* BeO [P42/mnm]: HSE06 hybrid DFT calculated band gap 9.19 eV [measured: BeO (P63mc): band gap = 10.6 eV]
* cubic Be<sub>3</sub>SiB<sub>2</sub> [Pn-3m]: GGA-PBE calculated band gap 0.00 eV
* TaOs2 [I4/mmm]: GGA-PBE calculated band gap 0.00 eV
* monoclinic BaPbAu<sub>4</sub>S<sub>4</sub> [C2]: HSE06 hybrid DFT calculated band gap 2.56 eV
* orthorhombic LiMnSnO<sub>4</sub> [Imma]: r²SCAN+U calculated band gap 1.46 eV
* Rb2VO2(AsO4) [P21]: r2SCAN meta-GGA calculated band gap 3.38 eV
* monoclinic LuHfTaO<sub>6</sub> [C2/c], start: r²SCAN: GW (G0W0@r²SCAN) calculated band gap 6.17 eV
* orthorhombic YPb [Pnma]: r2SCAN meta-GGA calculated band gap 0.00 eV
* orthorhombic ytterbium orthochromite [Pnma]: r²SCAN+U calculated band gap 0.32 eV
* Mg2ScTaO6 [R3]: DD-r²SCANH with spin-orbit coupling calculated band gap 7.15 eV
* cubic Y<sub>2</sub>RuGa<sub>6</sub> [Fm-3m]: rev-vdW-DF2 calculated band gap 0.00 eV
* orthorhombic disodium metasilicate [Cmc2<sub>1</sub>]: PBE0 calculated band gap 6.45 eV